DFT results

crystal; symmetry; functional; N K-edge XANES first-peak cross section (BSE) [Mb]
rhombohedral NH3OF4; R3; the Bethe-Salpeter equation for an X-ray absorption spectrum (on r²SCAN's bands); 17.405